First-principles data

orthorhombic Hf₂RhPt₅ in Pbam, No. 55
functional: DFT (r2SCAN)
volume: 15.9 Å³/atom

orthorhombic Ti₃MoIr in Cmcm, No. 63
functional: DFT (r2SCAN)
per-atom electron population of the occupied Ti(3d) states: 2.8
centroid of the occupied Ti 3d PDOS (E_F = 0): -1.80 eV
per-atom electron population of the occupied Mo(4d) states: 5.6
centroid of the occupied Mo 4d PDOS (E_F = 0): -1.69 eV
per-atom electron population of the occupied Ir(5d) states: 7.9
centroid of the occupied Ir 5d PDOS (E_F = 0): -3.49 eV